Simulation summary

CuScW₂O₈ in P2, #3 by GGA-PBE -> volume per atom 11.7 Å^3/atom
InB₇N₈ in Imm2, #44 by PET-OMat-S (machine-learned potential) (remark: doubtful: it includes the strain energy of another functional's geometry) -> formation energy -0.50 eV atom⁻¹
Fe₃Co₂Ni₂ in Cm, #8, biaxial ε_∥ = +3%, (010) plane by GGA-PBEsol -> magnetization M 1.81 μB per atom
ordered Sc₀.₈In₀.₂N in Immm, #71, biaxial ε_∥ = -1.6%, (010) plane by PET-MAD-S 1.6 (machine-learned potential) -> energy relative to the unstrained structure 8.097 meV per atom, average in-plane stress (σ_xx + σ_yy)/2 (tensile > 0) -7.343 GPa
cubic CsPbBr₃ in Pm-3m, #221 by HSE06@PBE -> computed smallest direct gap 2.111 eV
ordered GaP₀.₁₂₅As₀.₈₇₅ in Pm, #6 by HSE -> computed smallest direct gap 1.191 eV
Ni₉B₂Si₄ in I-42m, #121 by GGA-PBE -> magnetization M 0.00 μB per atom
InBSb₂ in R3m, #160 by rSCAN -> density of electronic states g(E) within roughly 0.2 eV on either side of the Fermi level 0.184 states/eV per atom, mean Fermi speed 4.513 10⁵ m/s